Relaxed structures from a DFT study of Ga on Si's site near the interface of Si3N4 on the polar faces of GaN

They can include metastable forms and reference structures, such as a clean host or a free molecule. Learned potentials proposed many of the starting structures, and made any amorphous part.

A periodic cell (Ga151H42N292Si99, net moment 1 μB), relaxed in HSE06:
584
Lattice="11.0371 11.4701 0 -11.9201 11.4701 0 -0.2932 -0.2245 23.9293" pbc="T T T"
H -4.232 10.299 0.023
H 7.203 10.308 0.045
N -1.759 12.703 0.446
N 0.029 6.63 0.54
N 9.723 12.705 0.455
N -0.405 18.102 0.545
N -2.295 4.405 0.686
N -2.735 15.876 0.688
N 0.764 3.568 0.836
N 2.166 8.859 0.841
N -0.94 9.637 0.791
N -7.173 11.089 0.775
N 4.294 11.097 0.799
N -4.925 13.436 0.817
N 6.552 13.436 0.823
N -8.079 14.186 0.836
N 3.398 14.188 0.841
N 0.322 15.038 0.838
N -5.788 16.452 0.763
N 5.691 16.451 0.758
N 1.726 20.33 0.837
N -1.382 21.108 0.792
N 3.056 5.779 0.885
N -3.173 7.358 0.929
N -6.212 8.08 0.899
N 5.264 8.082 0.905
N -10.233 11.905 0.861
N 1.243 11.905 0.865
N 2.617 17.249 0.886
N -3.615 18.829 0.934
N -4.06 10.403 1.01
N 7.412 10.406 1.026
Ga -2.247 10.973 1.319
Ga 9.229 10.973 1.321
Ga -3.18 13.971 1.254
Ga 8.299 13.97 1.258
Ga 0.406 1.683 1.365
Ga -0.526 4.875 1.415
Ga 4.754 6.263 1.416
Ga 1.78 7.031 1.367
Ga -1.344 7.841 1.352
Ga 0.84 10.184 1.397
Ga -5.39 11.741 1.448
Ga -0.04 13.154 1.363
Ga -6.228 14.645 1.408
Ga 5.25 14.646 1.412
Ga -0.967 16.347 1.416
Ga 4.314 17.733 1.416
Ga 1.342 18.503 1.371
Ga -1.784 19.311 1.352
Ga 0.399 21.655 1.393
Ga 2.584 4.084 1.465
Ga -3.633 5.562 1.456
Ga -7.56 9.34 1.493
Ga 3.915 9.34 1.503
Ga 6.082 11.745 1.465
Ga -8.542 12.373 1.451
Ga 2.929 12.379 1.465
Ga 2.141 15.557 1.468
Ga -4.074 17.032 1.456
Ga -4.478 8.616 1.562
Ga 6.999 8.614 1.57
N 0.355 1.744 3.341
N -0.512 4.833 3.337
N -1.373 7.847 3.314
N -2.259 10.939 3.3
N 9.219 10.939 3.301
N -0.088 13.214 3.34
N -3.122 13.975 3.271
N 8.356 13.976 3.275
N -0.952 16.304 3.337
N -1.813 19.317 3.314
N 2.569 4.001 3.408
N -3.603 5.55 3.378
N 4.816 6.317 3.387
N 1.689 7.091 3.354
N -7.568 9.365 3.412
N 3.908 9.365 3.421
N 0.813 10.124 3.369
N -5.387 11.665 3.401
N 6.089 11.668 3.414
N -8.443 12.418 3.403
N 3.032 12.421 3.414
N -6.267 14.732 3.369
N 5.212 14.734 3.372
N 2.128 15.472 3.41
N -4.045 17.02 3.378
N 4.377 17.788 3.386
N 1.251 18.562 3.355
N 0.373 21.594 3.366
N -4.475 8.613 3.466
N 7.002 8.613 3.472
Ga 0.802 3.511 3.998
Ga -2.267 4.269 3.982
Ga 3.023 5.806 3.978
Ga -0.053 6.601 4.017
Ga -3.127 7.335 4.017
Ga 2.119 8.861 4.025
Ga -0.95 9.647 3.979
Ga -4.023 10.428 4.008
Ga 7.455 10.428 4.01
Ga -10.237 11.923 3.983
Ga 1.238 11.923 3.988
Ga -1.829 12.707 3.993
Ga 9.65 12.708 3.993
Ga -4.908 13.466 3.953
Ga 6.571 13.469 3.961
Ga -8.019 14.204 4.026
Ga 3.46 14.207 4.031
Ga 0.361 14.981 3.998
Ga -2.708 15.738 3.979
Ga -5.818 16.5 4.018
Ga 5.662 16.502 4.021
Ga 2.584 17.278 3.979
Ga -0.492 18.072 4.015
Ga -3.568 18.804 4.016
Ga 1.682 20.334 4.021
Ga -1.39 21.118 3.976
Ga -6.249 8.085 4.058
Ga 5.228 8.082 4.06
Ga -7.134 11.158 4.055
Ga 4.341 11.159 4.062
N -2.264 4.274 5.933
N 3.021 5.804 5.944
N -0.951 9.646 5.938
N -4.912 13.455 5.926
N 6.566 13.457 5.933
N -2.704 15.743 5.929
N 2.583 17.274 5.945
N -1.391 21.117 5.935
N -1.386 1.223 5.957
N 0.808 3.51 5.953
N -5.362 5.032 5.963
N -0.068 6.581 5.963
N -3.135 7.343 5.959
N -6.251 8.095 5.991
N 5.226 8.094 5.993
N -9.346 8.875 5.968
N 2.128 8.874 5.973
N -4.024 10.413 5.959
N 7.454 10.413 5.961
N -7.135 11.159 5.998
N 4.341 11.158 6.005
N -10.232 11.927 5.958
N 1.245 11.927 5.962
N -1.827 12.692 5.956
N -8.019 14.211 5.976
N 3.462 14.213 5.981
N 0.369 14.979 5.953
N -5.805 16.501 5.96
N -0.505 18.051 5.96
N -3.576 18.812 5.956
Ga 0.381 1.731 6.62
Ga -2.715 2.493 6.584
Ga 2.577 4.022 6.596
Ga -0.5 4.787 6.591
Ga -3.593 5.552 6.565
Ga -6.694 6.3 6.598
Ga 4.783 6.297 6.596
Ga 1.711 7.082 6.591
Ga -1.376 7.876 6.602
Ga -4.474 8.624 6.577
Ga 7.004 8.622 6.572
Ga -7.583 9.371 6.611
Ga 3.893 9.367 6.612
Ga -10.668 10.151 6.615
Ga 0.807 10.151 6.62
Ga -2.264 10.91 6.611
Ga 9.217 10.91 6.608
Ga -5.36 11.678 6.597
Ga 6.118 11.678 6.597
Ga -8.474 12.434 6.619
Ga 3.002 12.436 6.621
Ga -0.062 13.201 6.622
Ga -3.158 13.961 6.581
Ga -6.247 14.711 6.586
Ga 5.233 14.714 6.592
Ga 2.136 15.494 6.597
Ga -0.939 16.257 6.585
Ga -4.035 17.02 6.558
Ga 1.274 18.555 6.588
Ga -1.815 19.346 6.596
N -2.72 2.496 8.538
N -0.488 4.788 8.543
N -3.598 5.564 8.502
N -6.688 6.288 8.545
N 4.787 6.286 8.542
N 1.713 7.085 8.533
N -4.482 8.626 8.521
N 6.996 8.624 8.515
N -3.162 13.963 8.532
N -6.254 14.702 8.536
N 5.226 14.707 8.544
N -0.925 16.257 8.534
N -4.038 17.032 8.493
N 1.281 18.557 8.529
N -1.808 19.371 8.544
N 0.389 1.726 8.594
N 2.576 4.016 8.554
N -1.371 7.903 8.552
N -7.585 9.356 8.55
N 3.89 9.352 8.551
N -10.66 10.147 8.585
N 0.814 10.149 8.593
N -2.265 10.907 8.571
N 9.215 10.907 8.569
N -5.372 11.663 8.559
N 6.106 11.662 8.561
N -8.474 12.435 8.575
N 3.002 12.437 8.578
N -0.052 13.196 8.597
N 2.138 15.488 8.555
Ga -2.274 4.299 9.129
Ga -0.056 6.598 9.138
Ga -3.145 7.353 9.121
Ga -6.244 8.081 9.14
Ga 5.236 8.078 9.136
Ga -2.712 15.766 9.117
Ga -5.791 16.482 9.144
Ga -0.49 18.066 9.126
Ga -3.584 18.821 9.111
Ga -1.391 1.226 9.189
Ga 0.834 3.513 9.238
Ga -5.349 5.018 9.156
Ga 3.011 5.797 9.194
Ga -9.343 8.858 9.217
Ga 2.128 8.856 9.217
Ga -4.037 10.396 9.188
Ga 7.444 10.391 9.18
Ga -7.159 11.14 9.175
Ga 4.315 11.137 9.165
Ga -1.835 12.696 9.191
Ga -4.928 13.447 9.184
Ga 6.552 13.448 9.183
Ga -8.023 14.219 9.212
Ga 3.456 14.221 9.211
Ga 0.394 14.984 9.235
Ga 2.575 17.27 9.196
Ga -0.935 9.678 9.284
Ga -10.213 11.91 9.278
Ga 1.264 11.912 9.283
Ga -1.371 21.146 9.274
N -3.136 7.374 11.036
N -2.712 15.801 11.037
N -0.487 18.094 11.041
N -3.57 18.842 11.022
N -1.416 1.239 11.131
N -2.281 4.333 11.054
N -5.334 4.981 11.107
N 3.002 5.8 11.139
N -0.064 6.629 11.058
N -6.232 8.043 11.077
N 5.249 8.042 11.073
N -7.198 11.089 11.111
N 4.273 11.084 11.103
N -1.854 12.709 11.131
N -5.775 16.445 11.09
N 2.571 17.269 11.141
N 0.828 3.526 11.234
N -9.331 8.831 11.174
N 2.134 8.829 11.172
N -4.051 10.392 11.159
N 7.43 10.386 11.152
N -4.927 13.429 11.151
N 6.55 13.425 11.153
N -8.024 14.225 11.168
N 3.458 14.225 11.172
N 0.394 14.995 11.23
N -0.928 9.74 11.318
N -10.203 11.893 11.259
N 1.283 11.897 11.275
N -1.363 21.207 11.303
Ga -0.954 16.334 11.643
Ga -2.705 2.558 11.697
Ga -0.519 4.862 11.653
Ga -3.606 5.62 11.716
Ga -6.678 6.248 11.707
Ga 4.801 6.239 11.687
Ga -1.39 7.893 11.733
Ga -4.481 8.583 11.705
Ga 7.006 8.574 11.704
Ga -7.547 9.278 11.747
Ga 3.921 9.268 11.736
Ga -5.445 11.627 11.716
Ga 6.032 11.618 11.686
Ga -3.145 14.031 11.69
Ga -4.042 17.082 11.691
Ga -1.815 19.353 11.711
Ga 0.355 1.709 11.843
Ga 1.67 7.047 11.813
Ga 9.133 10.99 11.84
Ga 3.06 12.433 11.838
Ga -0.09 13.186 11.846
Ga -6.253 14.685 11.77
Ga 5.23 14.687 11.772
Ga 1.24 18.519 11.809
Ga 2.605 4.051 11.92
Ga -2.354 11 11.864
Ga -8.431 12.43 11.856
Ga 2.165 15.524 11.922
Ga -10.549 10.099 12.005
Ga 0.922 10.1 12.009
H 0.207 1.518 13.386
H -8.181 12.581 13.441
H -0.234 13.001 13.388
N 5.63 11.456 13.521
H 3.412 12.625 13.459
N -2.974 14.415 13.541
N -2.545 2.943 13.551
N -0.689 5.188 13.587
N -3.398 5.767 13.632
N -6.463 6.09 13.604
N 5.021 6.083 13.575
N -1.492 7.808 13.629
N -4.499 8.27 13.594
N 6.995 8.272 13.598
N -5.817 11.48 13.55
N -1.108 16.65 13.575
N -3.825 17.227 13.59
N -1.891 19.258 13.592
N 1.383 7.127 13.733
N -7.42 8.673 13.742
N 4.024 8.669 13.709
N 0.979 18.586 13.73
N 2.943 4.277 13.799
N 2.516 15.735 13.8
N -2.9 11.471 13.936
N 8.57 11.464 13.936
N -6.349 14.597 13.868
N 5.131 14.59 13.86
H -0.022 4.526 14.011
N -9.919 9.804 13.96
N 1.54 9.816 13.962
H -0.449 15.982 13.998
Si -2.33 4.565 14.08
H -7.212 9.606 14.125
H 4.235 9.595 14.105
H 6.101 14.816 14.096
H -5.38 14.851 14.087
Si -2.757 16.036 14.062
Si -3.486 18.856 14.131
Si -3.085 7.408 14.151
Si -5.986 7.601 14.194
Si 5.477 7.604 14.16
Si -0.231 6.827 14.264
Si -0.638 18.284 14.257
Si -7.371 16.116 14.352
Si 4.12 16.105 14.356
H 0.453 2.648 14.467
Si 2.356 8.336 14.478
H -2.164 10.976 14.489
H 9.299 10.956 14.486
Si 5.064 12.78 14.539
H 0.019 14.127 14.472
Si 1.943 19.8 14.48
Si -4.523 11.183 14.622
Si 6.93 11.208 14.564
Si -6.318 12.806 14.583
Si -3.085 13.19 14.709
Si 8.391 13.181 14.715
N 0.552 3.392 15.16
N 0.122 14.87 15.165
Si 2.174 3.908 15.272
Si -10.586 10.59 15.255
Si 0.871 10.597 15.259
N -4.664 12.846 15.284
N 6.786 12.83 15.251
Si 1.745 15.376 15.274
N -10.403 12.268 15.511
N 1.054 12.277 15.504
N -2.277 4.315 15.745
N -0.83 10.652 15.682
N -2.703 15.808 15.731
N -1.252 22.111 15.679
N 5.572 7.662 15.844
N -8.556 14.208 15.845
N 2.929 14.195 15.842
N -3.318 19.178 15.804
N -1.385 1.829 15.909
N -5.787 7.644 15.904
N -3.015 7.851 15.857
N -4.892 10.173 15.925
N 6.488 10.224 15.906
N -7.264 11.934 15.902
N 4.159 11.909 15.895
N -1.826 13.32 15.905
N -0.399 6.778 16.013
N -0.755 18.225 16.015
N -7.223 16.3 16.087
N 4.287 16.273 16.088
Si -0.867 3.453 16.174
N -8.671 8.037 16.172
N 2.745 8.051 16.176
Si -1.302 14.941 16.172
Si -0.103 0.795 16.285
Si -0.561 12.28 16.284
Si -8.902 12.646 16.28
Si 2.545 12.645 16.282
H -2.881 16.605 16.326
H -2.438 5.101 16.358
N 1.946 5.25 16.404
Si -4.445 8.586 16.437
N 1.544 16.702 16.418
Ga 7.114 8.469 16.501
Si -1.679 7.577 16.899
Si -7.101 7.925 16.902
Si 4.323 7.933 16.889
N -10.192 10.023 16.893
N 1.261 10.045 16.904
Si -6.208 10.865 16.917
Si 5.174 10.86 16.943
Si -2.051 18.999 16.887
H 5.97 13.467 17.048
Si -7.39 14.807 16.98
Si 4.103 14.781 16.975
H -5.511 13.516 17.062
Si 3.441 5.391 17.208
Si 0.489 5.746 17.154
Si 3.039 16.843 17.21
Si 0.089 17.199 17.166
Si -0.392 10.205 17.302
Si -0.809 21.656 17.299
N -7.233 9.575 17.522
N 4.193 9.568 17.543
N -0.413 4.208 17.613
Si -8.968 9.161 17.594
Si 2.462 9.156 17.607
N -0.838 15.672 17.62
N -6.237 13.82 17.715
N 5.247 13.774 17.702
H -4.668 6.043 17.845
N -1.188 8.912 17.94
N -9.335 12.824 17.925
N 2.128 12.824 17.927
H -5.093 17.542 17.878
N -1.608 20.363 17.933
N -0.151 0.304 18.005
N -0.605 11.791 18.004
N -2.08 6.426 18.09
N 4.044 6.705 18.103
N -2.489 17.887 18.112
N 3.643 18.156 18.101
N 3.498 3.999 18.202
N -4.397 8.768 18.151
N 6.373 11.524 18.17
N -5.078 11.589 18.173
N 3.09 15.451 18.206
N 7.14 8.738 18.308
H -9.883 12.085 18.335
H 1.568 12.093 18.337
N 0.599 6.746 18.584
N 0.182 18.201 18.599
H -3.19 13.625 18.698
H 8.282 13.616 18.741
Si -3.549 5.986 18.799
Si -3.968 17.485 18.828
Si 7.358 10.324 18.936
Si -4.114 10.361 18.876
Si -9.244 14.195 18.941
Si 2.249 14.189 18.944
N -1.82 2.204 19.13
Si -1.411 3.885 19.053
N -2.274 13.685 19.13
Si -1.857 15.367 19.054
Si 5.448 12.733 19.156
Si -6.02 12.75 19.151
N -3.117 4.422 19.341
N -9.359 8.842 19.331
N 2.089 8.841 19.344
N -3.558 15.905 19.349
Si -1.111 0.675 19.43
Si -0.912 6.509 19.374
Si -1.564 12.16 19.425
Si -1.331 17.977 19.395
N -2.504 10.673 19.502
N 8.977 10.671 19.515
Si -1.375 9.296 19.643
Si -1.817 20.755 19.63
Si -4.974 8.123 19.716
Si 4.274 6.283 19.828
Si 6.519 8.117 19.802
Si 3.848 17.742 19.827
Si 1.595 7.258 19.941
Si 1.179 18.731 19.94
N 1.305 3.026 19.971
N -6.938 11.401 19.954
N 4.544 11.383 19.97
N 0.891 14.5 19.981
N -0.544 4.976 20.076
N 3.41 13.731 20.101
N -8.097 13.758 20.117
N -0.973 16.437 20.088
N -3.979 6.856 20.247
N -6.497 16.375 20.177
N 4.997 16.362 20.18
N 2.559 5.856 20.272
N -1.582 7.77 20.318
N -6.578 7.921 20.27
N 4.894 7.915 20.311
N -4.837 9.751 20.315
N 2.141 17.326 20.276
N -4.415 18.3 20.313
N -2.015 19.238 20.333
Si -4.36 4.039 20.439
N 6.624 9.767 20.392
N 5.972 13.94 20.354
N -5.519 13.956 20.359
Si -4.807 15.525 20.44
N -9.777 11.788 20.505
N 1.7 11.786 20.508
Si 1.129 4.654 20.614
N -0.034 9.891 20.597
Si -9.758 10.061 20.569
Si 1.711 10.059 20.586
Si 0.701 16.125 20.621
N -0.463 21.355 20.572
Si -6.693 9.739 20.799
Si 4.789 9.73 20.84
Si -8.143 12.198 20.8
Si 3.336 12.181 20.811
Si -7.021 14.834 20.754
Si 4.467 14.819 20.754
N -0.483 0.93 21.149
Si 1.135 1.597 21.057
H -0.391 10.707 21.106
N -0.927 12.409 21.139
Si 0.695 13.069 21.057
H -0.824 22.158 21.099
Si -2.787 7.368 21.469
H 0.145 8.217 21.502
Si -3.211 18.837 21.495
H -0.281 19.683 21.496
N 0.692 7.358 21.552
N 0.267 18.826 21.551
N -8.334 9.886 21.664
N 3.135 9.891 21.683
Si -4.214 10.09 21.913
Si 7.266 10.09 21.968
N -4.112 4.292 22.176
N -3.546 11.746 22.154
N 7.931 11.748 22.182
N -4.552 15.766 22.181
N 0.773 4.826 22.323
N -3.279 8.738 22.32
N 0.348 16.295 22.33
N -1.935 6.021 22.362
N 8.213 8.737 22.351
N -5.944 10.146 22.399
N -7.399 15.099 22.413
N 4.078 15.092 22.409
N -2.359 17.489 22.375
Si -1.665 1.253 22.517
N 1.68 2.301 22.54
N -1.354 3.028 22.53
N 5.521 10.136 22.454
H -4.349 12.289 22.488
H 7.133 12.295 22.52
N -7.844 12.405 22.475
N 3.631 12.404 22.484
Si -2.11 12.727 22.508
N 1.236 13.765 22.544
N -1.793 14.5 22.531
H -5.99 6.109 22.559
H 5.492 6.113 22.565
Si -0.17 6.23 22.645
Si -0.596 17.699 22.65
Si -2.507 4.39 22.84
Si -2.946 15.862 22.842
Si -6.13 16.187 22.94
Si 5.346 16.183 22.936
Si 0.382 3.349 23.044
Si -7.423 10.826 22.953
Si 4.044 10.828 22.98
Si -8.489 13.874 23.044
Si -0.059 14.819 23.046
Si 2.985 13.872 23.051
H -1.301 9.396 23.702
H 1.488 20.105 23.747
H -1.751 20.866 23.703
H -3.516 7.293 23.849
H -6.464 7.909 23.811
H 5.012 7.918 23.818
H 1.931 8.638 23.751
H -3.96 18.772 23.856
